r2SCAN meta-GGA run on Zr6ZnS2 (Pnnm) finished: states at the Fermi level = 0.69 per eV per atom
r2SCAN+rVV10 run on LiBaAlBi₂ (I4̄m2) finished: electron mass (in the ab plane) = 0.24 m_e, electron mass (along c) = 0.78 m_e
r2SCAN meta-GGA run on BaCa4Ag2 (P21/m) finished: mean Bader basin volume (Ba) = 37.6 Å³, mean Bader basin volume (Ca) = 23.6 Å³, mean Bader basin volume (Ag) = 59.1 Å³
r2SCAN+rVV10 run on RaCl₂ (Fm3̄m) finished: gap slope with pressure = 109 meV/GPa, calculated gap slope with log volume = -3.50 eV, calculated least direct gap slope with log volume = -3.31 eV, hydrostatic bulk modulus = 32.1 GPa
r2SCAN meta-GGA run on Mg3MoN3 (Cmcm) finished: gap slope with pressure = -99.9 meV/GPa, calculated gap slope with log volume = 4.70 eV, calculated least direct gap slope with log volume = 2.99 eV, log moment slope with log volume = 4.73, hydrostatic bulk modulus = 47.0 GPa
r2SCAN shifted to the HSE06 gap run on Ba₄ZrO₆ (R3̄c) finished: onset of direct absorption at 1 per μm = 4.79 eV, calculated onset above band gap = 0.21 eV, onset of direct absorption at 10 per μm = 4.92 eV, direct absorption at 589 nm = 0.00 per μm, efficiency of an ideal solar cell 0.5 μm thick by direct absorption = 0.0 %
r2SCAN meta-GGA run on Ta4GeC2As (P-6m2) finished: states at Fermi level with spin-orbit coupling = 0.23 per eV per atom
r2SCAN meta-GGA run on Mg₂CuAg (Fm3̄m) finished: colour CIELAB (L*) = 91, colour CIELAB (a*) = -6, colour CIELAB (b*) = -2, colour CIELAB (C*) = 6
r2SCAN meta-GGA run on Ir₂CrAl (P4/mmm) finished: states at the Fermi level per eV per atom of its element (Ir 5d) = 0.28, states at the Fermi level per eV per atom of its element (Cr 3d) = 0.45, states at the Fermi level per eV per atom of its element (Al 3p) = 0.10
HSE06 hybrid DFT run on Ag3TeSe3Cl (R3m) finished: calculated least direct gap = 2.04 eV, calculated band gap with spin-orbit coupling = 1.80 eV, calculated least direct gap with spin-orbit coupling = 1.99 eV
r2SCAN meta-GGA run on La₂NiPd₃Ga₂ (P3m1) finished: unscreened plasma energy of free electrons = 4.73 eV, least unscreened plasma energy over polarisations = 3.26 eV, lowest plasmon = 12.25 eV, plasmonic quality −ε1/ε2 at 633 nm = 0.08, sunlight absorbed by an opaque piece = 40 %, daylight through a 10 nm film = 36 %
r2SCAN+rVV10 run on Y₃AsTe₂ (P3̄m1) (remark: metallic, and in good metals electrons carry most of the heat) finished: bulk over shear modulus = 1.78, longitudinal sound speed = 4.55 km/s, transverse sound speed = 2.58 km/s, mean sound speed = 2.87 km/s, Debye temperature = 283 K, minimum lattice thermal conductivity = 0.59 W/(m K)
r2SCAN+rVV10 run on BNH₃F₃ (Pbca) finished: electrons per atom (filled shells, F 2p) = 5.6, band centre from the valence band top (filled shells, F 2p) = -1.79 eV
r2SCAN meta-GGA run on BaNi₃Si₂ (P6₃/mmc) finished: states at the Fermi level per eV per atom of its element (Ba 5d) = 0.59, states at the Fermi level per eV per atom of its element (Ni 3d) = 0.60, states at the Fermi level per eV per atom of its element (Si 3p) = 0.37
r2SCAN meta-GGA run on BaZnP₂ (I4/mmm) finished: nearest neighbours (Zn–P) = 2.45 Å, nearest neighbours (P–P) = 2.80 Å, nearest neighbours (Ba–P) = 3.25 Å
r2SCAN meta-GGA run on La4Pt2Au (I41/amd) finished: permittivity at 633 nm (ε1) = -8.6, permittivity at 633 nm (ε2) = 12